Computed values

InGaZnO$_4$ in the amorphous state, In atom (bonded to 5 O and 1 H; to 5 O without the defect; 1.96 Å from the defect) at interstitial H (charge -1; as H on metal; nearest metals In at 1.8 Å, In at 2.0 Å, Ga at 2.7 Å, Zn at 2.7 Å and Zn at 3.0 Å) / LAK on r2SCAN geometries (remark: such values missed their lab check, which had only other elements; a learned potential made the glass; usually not the lowest form at this charge; includes a lasting rearrangement of the glass) / C_Q (e²qQ/h) of ¹¹⁵In 144 MHz
a-InGaZnO (In:Ga:Zn = 4:1:1), In atom (bonded to 5 O at 2.09 to 2.20 Å), quenched structure 4, no defects / HSE06 on r2SCAN geometries (remark: such values missed their lab check, which had only other elements; a learned potential made the glass) / C_Q (e²qQ/h) of ¹¹⁵In 326 MHz
a-InGaZnO (In:Ga:Zn = 2:1:1), In atom (bonded to 5 O; 2.84 Å from the defect) at interstitial H (charge +1; as a hydroxyl; nearest metals Zn at 2.4 Å, In at 2.6 Å, Zn at 2.6 Å, Ga at 2.7 Å and In at 2.8 Å) / r2SCAN meta-GGA (remark: such values missed their lab check, which had only other elements; a learned potential made the glass; includes a lasting rearrangement of the glass) / C_Q (e²qQ/h) of ¹¹⁵In -102 MHz / EFG tensor asymmetry 0.63
amorphous ternary oxide containing indium and gallium in a mole ratio of 1 to 2, In atom (bonded to 6 O; 2.68 Å from the defect) at interstitial H (charge +1; as a hydroxyl; nearest metals Ga at 2.4 Å, In at 2.5 Å, Ga at 2.6 Å, In at 2.7 Å and Ga at 2.8 Å) / LAK on r2SCAN geometries (remark: such values missed their lab check, which had only other elements; a learned potential made the glass; the sign means little, as η is near 1) / C_Q (e²qQ/h) of ¹¹⁵In 167 MHz
a-InGaZnO (In:Ga:Zn = 2:1:2), In atom (bonded to 6 O; 3.50 Å from the defect) at interstitial H (charge -1; as H on metal; nearest metals Zn at 1.6 Å, Ga at 1.8 Å, In at 3.0 Å, Zn at 3.5 Å and In at 3.5 Å) / HSE06 on r2SCAN geometries (remark: such values missed their lab check, which had only other elements; a learned potential made the glass; usually not the lowest form at this charge; includes a lasting rearrangement of the glass) / C_Q (e²qQ/h) of ¹¹⁵In -135 MHz
a-InGaZnO (In:Ga:Zn = 4:2:3), In atom (bonded to 4 O and 1 H; to 5 O without the defect; 1.84 Å from the defect) at interstitial H (charge -1; as H on metal; nearest metals Ga at 1.8 Å, In at 1.8 Å, Zn at 2.5 Å, In at 2.8 Å and Ga at 2.8 Å) / r2SCAN meta-GGA (remark: such values missed their lab check, which had only other elements; a learned potential made the glass; usually not the lowest form at this charge) / C_Q (e²qQ/h) of ¹¹⁵In 269 MHz / EFG tensor asymmetry 0.59
amorphous ternary oxide containing indium and gallium in a mole ratio of 1 to 5, In atom (bonded to 5 O; 2.63 Å from the defect) at interstitial H (charge -1; as a hydroxyl; nearest metals Ga at 2.4 Å, Ga at 2.4 Å, In at 2.5 Å, In at 2.6 Å and Ga at 3.0 Å) / LAK on r2SCAN geometries (remark: such values missed their lab check, which had only other elements; a learned potential made the glass; metals trap two of the electrons, and in HSE06 such forms are almost never as stable as charge +1; the sign means little, as η is near 1) / C_Q (e²qQ/h) of ¹¹⁵In -276 MHz
a-InGaZnO (In:Ga:Zn = 3:2:1), In atom (with a share of the trapped electrons; neighbours O at 2.10, 2.25, 2.27 and 2.29 Å; nearest metal Ga at 2.88 Å; 1.88 Å from the defect) at an O vacancy (charge 0; the missing O was bonded to 2 In and 2 Ga; nearest metals In at 1.9 Å, Ga at 2.2 Å, In at 2.3 Å, Ga at 2.4 Å and In at 2.9 Å) / HSE06 on r2SCAN geometries (remark: such values missed their lab check, which had only other elements; a learned potential made the glass) / C_Q (e²qQ/h) of ¹¹⁵In -334 MHz / EFG tensor asymmetry 0.76
a-InGaZnO (In:Ga:Zn = 1:2:1), In atom (bonded to 5 O at 2.09 to 2.24 Å), quenched structure 3, no defects / HSE06 on r2SCAN geometries (remark: such values missed their lab check, which had only other elements; a learned potential made the glass) / C_Q (e²qQ/h) of ¹¹⁵In 228 MHz
amorphous In-Ga-Zn oxide (In:Ga:Zn = 3:1:1), In atom (bonded to 6 O at 2.11 to 2.26 Å), defect-free, quenched sample 2 / r2SCAN meta-GGA (remark: such values missed their lab check, which had only other elements; a learned potential made the glass) / C_Q (e²qQ/h) of ¹¹⁵In 185 MHz / EFG tensor asymmetry 0.84
a-InGaZnO (In:Ga:Zn = 5:1:3), In atom (bonded to 5 O; to 6 O without the defect; 3.92 Å from the defect) at interstitial H (charge -1; as a hydroxyl; nearest metals Zn at 2.4 Å, In at 2.5 Å, In at 2.6 Å, In at 2.9 Å and In at 3.1 Å) / LAK on r2SCAN geometries (remark: such values missed their lab check, which had only other elements; a learned potential made the glass; it may ionize in a larger cell; metals trap two of the electrons, and in HSE06 such forms are almost never as stable as charge +1; includes a lasting rearrangement of the glass) / C_Q (e²qQ/h) of ¹¹⁵In 167 MHz
amorphous In-Zn oxide (In:Zn = 2:1), In atom (bonded to 5 O and 1 H; to 6 O without the defect; 1.84 Å from the defect) at an O vacancy holding one H (charge +1; as H on metal; the missing O was bonded to 3 In and 1 Zn; nearest metals Zn at 2.2 Å, In at 2.2 Å, In at 2.3 Å, In at 2.3 Å and Zn at 3.4 Å) / r2SCAN meta-GGA (remark: such values missed their lab check, which had only other elements; a learned potential made the glass; the sign means little, as η is near 1) / C_Q (e²qQ/h) of ¹¹⁵In 168 MHz / EFG tensor asymmetry 0.92
amorphous In-Ga-Zn oxide (In:Ga:Zn = 10:1:1), In atom (bonded to 4 O; to 5 O without the defect; 2.30 Å from the defect) at an O vacancy (charge +2; the missing O was bonded to 3 In; nearest metals In at 2.1 Å, In at 2.3 Å, In at 2.5 Å, In at 2.9 Å and In at 3.4 Å) / r2SCAN meta-GGA (remark: such values missed their lab check, which had only other elements; a learned potential made the glass) / C_Q (e²qQ/h) of ¹¹⁵In 209 MHz / EFG tensor asymmetry 0.36
amorphous In-Ga oxide (In:Ga = 3:1), In atom (bonded to 6 O at 2.07 to 2.35 Å), defect-free, quenched sample 1 / r2SCAN with semicore states (remark: such values missed their lab check, which had only other elements; a learned potential made the glass) / C_Q (e²qQ/h) of ¹¹⁵In 243 MHz
a-InGaZnO (In:Ga:Zn = 1:3:2), In atom (neighbours O at 1.96, 2.08, 2.10 and 2.14 Å; nearest metal Ga at 3.14 Å; 2.45 Å from the defect) at an O vacancy (charge +2; the missing O was bonded to 1 In, 1 Ga and 2 Zn; nearest metals In at 2.4 Å, Zn at 2.5 Å, Zn at 2.8 Å, Ga at 3.0 Å and Ga at 3.3 Å) / r2SCAN meta-GGA (remark: such values missed their lab check, which had only other elements; a learned potential made the glass) / C_Q (e²qQ/h) of ¹¹⁵In -298 MHz / EFG tensor asymmetry 0.46
amorphous In2O3, In atom (bonded to 6 O; to 5 O without the defect; 3.84 Å from the defect) at an O vacancy holding one H (charge +1; as H on metal; the missing O was bonded to 4 In; nearest metals In at 2.2 Å, In at 2.2 Å, In at 2.4 Å, In at 2.6 Å and In at 3.6 Å) / HSE06 on r2SCAN geometries (remark: such values missed their lab check, which had only other elements; a learned potential made the glass; includes a lasting rearrangement of the glass; the sign means little, as η is near 1) / C_Q (e²qQ/h) of ¹¹⁵In 273 MHz
a-InGaZnO (In:Ga:Zn = 2:2:1), In atom (bonded to 5 O at 2.05 to 2.30 Å), quenched structure 5, no defects / r2SCAN meta-GGA (remark: such values missed their lab check, which had only other elements; a learned potential made the glass) / C_Q (e²qQ/h) of ¹¹⁵In -167 MHz / EFG tensor asymmetry 0.88
a-InGaZnO (In:Ga:Zn = 1:1:2), In atom (bonded to 5 O; 3.43 Å from the defect) at an O vacancy (charge 0; the missing O was bonded to 1 In and 2 Zn; nearest metals In at 1.8 Å, Zn at 1.8 Å, Zn at 2.2 Å, Zn at 2.8 Å and In at 3.4 Å) / HSE06 on r2SCAN geometries (remark: such values missed their lab check, which had only other elements; a learned potential made the glass) / C_Q (e²qQ/h) of ¹¹⁵In 355 MHz
amorphous In-Zn oxide (In:Zn = 1:1), In atom (bonded to 5 O at 2.04 to 2.28 Å), defect-free, quenched sample 3 / HSE06 on r2SCAN geometries (remark: such values missed their lab check, which had only other elements; a learned potential made the glass) / C_Q (e²qQ/h) of ¹¹⁵In -406 MHz
amorphous ternary oxide containing indium and zinc in a mole ratio of 1 to 3, In atom (bonded to 6 O; 3.64 Å from the defect) at an O vacancy holding one H (charge -1; as H on metal; the missing O was bonded to 3 In and 1 Zn; nearest metals In at 1.7 Å, Zn at 2.0 Å, Zn at 2.2 Å, Zn at 2.7 Å and Zn at 3.0 Å) / LAK on r2SCAN geometries (remark: such values missed their lab check, which had only other elements; a learned potential made the glass; it may ionize in a larger cell; metals trap two of the electrons, and in HSE06 such forms are almost never as stable as charge +1) / C_Q (e²qQ/h) of ¹¹⁵In 303 MHz
amorphous In-Ga-Zn oxide (In:Ga:Zn = 3:1:2), In atom (bonded to 6 O at 2.13 to 2.32 Å), defect-free, quenched sample 1 / HSE06 on r2SCAN geometries (remark: such values missed their lab check, which had only other elements; a learned potential made the glass; the sign means little, as η is near 1) / C_Q (e²qQ/h) of ¹¹⁵In 87 MHz